First-principles data

Task: estimate the r2SCAN result for an additional F atom in a-Ru70Ta30 (in one cell, at the most stable site, with nearby atoms Ta 2.16, Ta 2.20, Ta 2.24, Ru 2.29 Å away, without zero-point energy) (remark: not checked against measurements; the glass itself settled at a site, which makes this unsure; a most stable site has a host atom moved to another place, and a lower one may have been missed; a learned potential made the glass).
Answer: E_sol (most stable site, per atom, vs. F2 gas) -1.64 eV

Q: What does r²SCAN+rVV10 give for the etch step (*Ge)SiHF2 + HF(g) + H2O(g) → *GeH + H2O(g) + SiHF3(g) (HF breaking the last Si-Ge back bond, with H2O as the proton's relay) on H-terminated Ge(111) (one H per surface Ge atom) (cell area 1.25 nm²) (remark: not checked against measurements)?
A: The energy change on co-adsorbing the two unreacted molecules (negative means bound) is -0.86 eV.

Q: What does PBEsol ΔSCF on r²SCAN+rVV10 geometries give for a C atom (in a molecule with no bond to the surface; bonded to O and 2 C; one of 4 alike) of intact adsorbed Pd(acac)2 on low-cristobalite SiO2 (101) facet terminated by single silanols at 4.9/nm² (areal coverage of 0.61 per square nanometer) (remark: not checked against measurements)?
A: The core-level C 1s binding-energy shift (relative to C bonded to O and 2 C in gaseous Pd(acac)2) is 0.58 eV.

Task: estimate the RPBE on r²SCAN geometries result for amorphous TaC with one Ta atom replaced by Re (avg. over sites) (remark: not checked against measurements; a learned potential made the glass; sites were chosen for an easy hop of the host's atom).
Answer: Eb(solute–V_Ta), neighbouring pair, positive for attraction -0.20 eV

Q: What does rev-vdW-DF2 give for CH3N adsorbed on the (010) surface of ScSi with mixed Sc/Si termination (lattice parameters c < a < b)?
A: The total net Bader charge summed over the adsorbate atoms is -1.34 e, the Δφ on adsorption at 1.16 nm² per adsorbate is -0.05 eV and the highest harmonic wavenumber of the adsorbate is 2941 cm-1.

Q: What does r²SCAN+rVV10 give for Ga-doped antipolar orthorhombic Pbca ZrO2 with 12.5% Ga on the cation sites and 3.12% charge-compensating O vacancies on the O sites (-2% biaxial strain relative to the polar phase's (001) plane, lowest-energy orientation for this phase, one Zr28Ga4O62 SQS cell)?
A: The V/N_cation is 33.20 Å3 and the average biaxial film stress σf (compressive negative) is 0.8 GPa.

Q: What does one-shot HSE06 on r²SCAN+rVV10 orbitals and geometries give for a free-standing (110) film of 6 cation layers cut from rutile (P42/mnm) TiO2 (2×1 cell, bare, doped with 1 Ta for Ti and 1 N for O per 38 Å² cell, dopants in the middle layers) (remark: not checked against measurements; the k-mesh can miss a band edge)?
A: The ionization energy (IE) on the side with the higher vacuum energy is 8.00 eV and the ionization energy of the surface with the lower vacuum level is 7.87 eV.

Task: estimate the HSE06 result for W on Ga's site in wurtzite GaN (space group P63mc) (charge +1, spin 1, about C3v symmetry, nucleus: N with 4 Ga at 1.94 to 1.95 Å, 4.99 Å from the atom with the most spin, mean of 3 alike).
Answer: atomic p spin population ρp (PAW sphere) 0.002 electrons

Task: estimate the HSE06 on r²SCAN geometries result for an O atom (bonded to 3 In and 1 Zn; 3.12 Å from the defect) (the lower in coupling of 2 such) at an O vacancy holding one H (charge -1; as H on metal; the missing O was bonded to 2 In and 2 Zn; nearest metals Zn at 1.8 Å, Zn at 1.9 Å, In at 2.1 Å, In at 2.6 Å and Zn at 3.7 Å) in amorphous mixed oxide of indium, gallium and zinc in the atomic proportions 3:1:1 (remark: such values missed their lab check; a learned potential made the glass; it may ionize in a larger cell; metals trap two of the electrons, and in HSE06 such forms are almost never as stable as charge +1).
Answer: ¹⁷O NMR quadrupolar coupling parameter C_Q -0.91 MHz

Q: What does r2SCAN give for interstitial Mo in amorphous Sc2O3 (q = +4, ensemble mean over amorphous models, lowest-energy site in each) (remark: a learned potential made the glass)?
A: The Bader charge on the Mo atom is 2.27 e and the net spin moment is 2 Bohr magnetons.

Q: What does r2SCAN give for K_i at the 90° Shockley partial in elemental silicon (space group Fd-3m) (Burgers vector 1/6⟨112⟩, line along ⟨110⟩, glide plane (111), core structure: glide set, with the single-period reconstruction, one defect per 15.4 Å of line) (remark: this method missed its lab check; the clean core has a lower form, which was corrected for)?
A: The dislocation binding energy for a Fermi level 0.08 eV above the valence band maximum, positive if attractive is 2.91 eV and the dislocation binding energy for a Fermi level 0.59 eV above the valence band maximum, positive if attractive is 2.86 eV.

Task: estimate the rev-vdW-DF2 result for AlCl3* → AlCl2* + Cl* on the Al-terminated Al3Ta(110) surface with 8.6 CH3O/nm² preadsorbed (supercell area of 1.4 nm²) (remark: this method missed its lab check on clean surfaces' barriers; the saddle has no imaginary mode on a rigid slab; the surface itself rearranges; counts from the reactant's rearranged layer; the top may be too high, as its layer is in a higher form than the reactant's).
Answer: TS energy vs. gas-phase reactant 0.99 eV

Task: estimate the r2SCAN result for the Ir interstitial (Ir(i)) in Nb4N3 (space group I4/mmm) (remark: not checked against measurements).
Answer: E_sol(Ir) vs. bulk Ir 4.57 eV

Q: What does r²SCAN+rVV10 give for t-phase HfO2 (space group P42/nmc) with 3.12 cation% Sr and 3.12 cation% Mo (zero stress, one Hf30SrMoO64 special quasirandom structure (SQS)) (remark: the tetragonal cell is distorted, and is tetragonal only on average)?
A: The V/N_cation is 33.48 Å3.

Q: What does HISS give for near-interface N_Si–H complex in SiO2/Si(001) model 3 (distance from interface 1 into the Si: 7.3 Å) (remark: one site in one model; shallow levels aren't counted; the passivant doesn't stay bonded at the defect)?
A: The charge state stable for all Fermi levels in the Si band gap is 0.00 e.

Task: estimate the ωB97X-D3(BJ) result for the vapor-phase exchange reaction of Nb(CH3)3Cl2 with SiH3N(CH3)2 yielding Nb(N(CH3)2)(CH3)2Cl2 and SiH3CH3.
Answer: bond length r(Nb–C) (reactant 1, reacting bond) 2.13 Å, Mayer bond order of the reacting Nb-C bond in the first reactant 1.13, q(Nb) (Hirshfeld, reactant 1) 0.79 e, length of the silicon–nitrogen bond that reacts in the second reactant 1.72 Å, MBO of the reacting Si–N bond in reactant 2 1.11 and net atomic charge of Si in the second reactant from Hirshfeld analysis 0.34 e

Q: What does DD-PBE0 on HSE06 geometries give for an Y–vacancy defect pair (Y(La)–V(O)) in hexagonal lanthanum sesquioxide (space group P-3m1) (charge +1, spin 1/2, on the O site with 6 La at a mean 2.73 Å, about Cs symmetry, nucleus: Y with 6 O at 2.19 to 2.61 Å, part of the defect, 3.97 Å from the atom with the most spin)?
A: The Voronoi spin population of the atom is 0.106 electrons.

Task: estimate the r²SCAN+rVV10 result for the band of the antisymmetric Sn-O stretch of O bonded to Hf and three Sn (the higher in wavenumber of 2 such; one mode per cell) at the reacting site after the step HfCl4 → HfCl3* + Cl* on bare rutile SnO2(110) (1.3 nm² cell) (remark: the product may have lower forms; less sure, as it couples to atoms that were held).
Answer: contribution of the assigned motion to the band 73 %

Q: What does r2SCAN give for Zn-site As (As(Zn)) in MgZn3Se4 (space group P-43m) (ordered phase of the alloy)?
A: The net atomic charge of As from Bader analysis, defect charge state +2 is 0.66 e, the net atomic charge of As from Bader analysis, defect charge state +1 is 0.66 e, the net atomic charge of As from Bader analysis, defect charge state 0 is 0.42 e and the net atomic charge of As from Bader analysis, defect charge state -1 is 0.17 e.

Task: estimate the HISS result for missing O atom near the interface of a SiO2 film on GaN(1-100) (in a-SiO2, 5.4 Å from interface 1, site bonded to 2 Si, EF at the GaN VBM, referenced to molecular O2) (remark: one site in one model; not checked against measurements).
Answer: formation energy for a defect charge of +2 2.79 eV, formation energy for a defect charge of +1 4.83 eV and formation energy for a defect charge of 0 5.37 eV

Q: What does LAK on r²SCAN geometries give for an O atom (bonded to 3 In and 1 Ga; 2.70 Å from the defect) at an O vacancy holding two H (charge +2; as one H on metal and a hydroxyl; the missing O was bonded to 3 In and 1 Ga; nearest metals Ga at 1.8 Å, In at 2.2 Å, In at 2.5 Å, In at 2.8 Å and In at 3.6 Å) in amorphous mixed oxide of indium, gallium and zinc in the atomic proportions 10:1:1 (remark: such values missed their lab check; a learned potential made the glass; includes a lasting rearrangement of the glass)?
A: The ¹⁷O NMR quadrupolar coupling parameter C_Q is -2.61 MHz.

Task: estimate the r2SCAN result for an O atom (bonded to 1 Ga and 3 Zn; 3.21 Å from the defect) at interstitial H (charge +1; as a hydroxyl; nearest metals Ga at 2.4 Å, Zn at 2.4 Å, Ga at 2.9 Å, Zn at 3.0 Å and In at 3.3 Å) in amorphous In-Ga-Zn oxide (In:Ga:Zn = 2:1:2) (remark: such values missed their lab check; a learned potential made the glass).
Answer: ¹⁷O NMR quadrupolar coupling parameter C_Q 3.98 MHz and quadrupolar asymmetry 0.51

Task: estimate the HSE06 on r²SCAN geometries result for an O atom (bonded to 1 Ga and 3 Zn; 3.75 Å from the defect) at an O vacancy with one H 2.7 Å away (charge -1; as H on metal; the missing O was bonded to 1 In and 3 Zn; the metals nearest to the vacant site are In at 1.4 Å, Zn at 2.2 Å, Zn at 2.4 Å, Zn at 3.0 Å and In at 3.2 Å) in InGaZnO4 (amorphous) (remark: such values missed their lab check; a learned potential made the glass; metals trap two of the electrons, and in HSE06 such forms are almost never as stable as charge +1; includes a lasting rearrangement of the glass; the sign means little, as η is near 1).
Answer: ¹⁷O NMR quadrupolar coupling parameter C_Q 3.60 MHz

Q: What does r²SCAN ΔSCF on r²SCAN+rVV10 geometries give for a surface O atom (bonded to 3 Hf; 4.7 Å below the adsorbate-free surface's top heavy atom; one of 2 alike) beside intact adsorbed AlCl3 on F-terminated m-HfO2(-111) (18.3 F nm⁻²) (areal coverage of 0.76 per square nanometer) (remark: its lab check passed, but had no case like this; the surface is metastable, as it has a lower form; a bond of the surface opens)?
A: The EB(O 1s) (adsorbate-free surface E_vac = 0, calibrated to one experimental line) is 537.44 eV, the EB(O 1s) − EB(substrate O 1s) is -0.40 eV, the O 1s BE shift from the substrate line (initial-state part only) is -0.28 eV and the final-state term of ΔEB(O 1s) relative to the substrate peak is -0.12 eV.

Q: What does B3LYP-D4/C-PCM with no outer waters give for the [Ba(H3SiO4)(H2O)8]⁺ cation in water (capped square antiprismatic, singlet, ligand bound by 1 OH, protonated at O ×2 and coordinated O; ligand, in any protonation state: silicate)?
A: The bond length from Ba to the ligand's OH is 2.940 Å, the d_min(Ba–OH2) is 2.804 Å and the largest Ba–Ow bond distance is 2.981 Å.

Task: estimate the r2SCAN result for interstitial He (He(i)) diffusion in ZB indium monophosphide (path: the lowest for long-range travel, charge 0) (remark: a rival form or path lies close; this method missed its lab check).
Answer: migration volume ΔVm = ∂Em/∂P 2.5 Å3, dE_m/dε for in-plane biaxial strain, (001) plane (ε > 0 in tension) -10 meV/%, minimum strain derivative of the migration barrier over orientations, uniaxial stress along [110] (tensile strain positive) -19 meV/% and largest (most positive) strain coefficient of the migration energy among orientations, under uniaxial tension along [110] 9 meV/%

Q: What does r2SCAN give for an O atom (bonded to 1 In and 2 Ga; 2.57 Å from the defect) at an O vacancy holding two H (charge +2; as one H on metal and a hydroxyl; the missing O was bonded to 3 Ga; nearest metals Ga at 1.5 Å, Zn at 2.9 Å, Ga at 3.0 Å, Ga at 3.0 Å and Ga at 3.0 Å) in amorphous mixed oxide of indium, gallium and zinc in the atomic proportions 1:4:1 (remark: such values missed their lab check; a learned potential made the glass; includes a lasting rearrangement of the glass)?
A: The ¹⁷O NMR quadrupolar coupling parameter C_Q is 5.45 MHz and the quadrupolar asymmetry is 0.22.

Task: estimate the LAK on r²SCAN geometries result for an O atom (bonded to 4 Zn; 2.74 Å from the defect) at interstitial H (charge -1; as H on metal; nearest metals Zn at 1.6 Å, Zn at 1.9 Å, Zn at 2.1 Å, Zn at 3.0 Å and Zn at 3.1 Å) in amorphous In-Zn oxide (In:Zn = 1:5) (remark: such values missed their lab check; a learned potential made the glass; usually not the lowest form at this charge; the sign means little, as η is near 1).
Answer: ¹⁷O NMR quadrupolar coupling parameter C_Q 1.15 MHz

Task: estimate the harmonic transition-state theory on rev-vdW-DF2 result for the elementary step HF* → F* + H* over the Si-terminated (021) surface of ZrSi2 (cell axes c < a < b) (remark: this method missed its lab check on barriers).
Answer: log10 of the forward rate constant in s⁻¹ at 200 °C 13.0, log10 of the forward rate constant in s⁻¹ at 300 °C 13.1, log10 of the forward rate constant in s⁻¹ at 400 °C 13.1, base-10 logarithm of the per-site reverse rate constant in s⁻¹ at 300 °C and unit coverages -0.6 and log10 of the reactive sticking probability at 300 °C 0.0

Q: What does r²SCAN+rVV10 on rev-vdW-DF2 geometries give for an ordered monolayer of the carboxylic acid C8H8O2 (R-COOH → RCOO* + H*, R = benzyl, H* on a surface anion) on clean monoclinic ZrO2(-111) (remark: this kind of calculation missed its lab check)?
A: The energetically most favourable coverage on a per-molecule basis, of 2.25 and 4.51 is 2.25 molecules/nm².

Task: estimate the r²SCAN+rVV10 result for the reaction 1/2 Cl2(g) → Cl(surface) on initially bare AlN(10-10), after adsorbing 8.6 Cl per nm² (0.93 nm² cell) (remark: not checked against measurements; a rebuilt layer, which a real surface needn't reach).
Answer: mean differential reaction energy over the range from zero to this coverage -1.98 eV and average ΔE of reaction over the coverage range from 6.5 per nm² to the present coverage -0.86 eV

Q: What does r2SCAN give for an O atom (neighbours Ga at 1.89 Å (which has 4 O), Zn at 2.01 Å (4 O), Zn at 2.02 Å (4 O), Zn at 2.20 Å (4 O); 2.74 Å from the defect) at an O vacancy holding two H (charge 0; as two H on metals; the missing O was bonded to 1 In, 1 Ga and 2 Zn; nearest metals In at 2.1 Å, Zn at 2.1 Å, Zn at 2.1 Å, Ga at 2.5 Å and Zn at 3.4 Å) in amorphous In-Ga-Zn oxide (In:Ga:Zn = 1:1:2) (remark: not checked against measurements; a learned potential made the glass; with the core hole its sign may differ)?
A: The initial-state oxygen 1s core-electron binding energy minus its mean value in the film without defects is 0.33 eV and the initial-state O 1s core-level binding energy shift relative to the same atom in the defect-free structure is 0.57 eV.